Calculated properties

PET-MAD-S 1.6 (machine-learned potential) gives Ga4Al3N7 [R3m] a V/N of 11.0 Å3/atom.